First-principles data

Compound, Space group, Theory, E_exf [meV Å⁻²]
AlSBr, "P3m1, no. 156", r2SCAN+rVV10, 14.4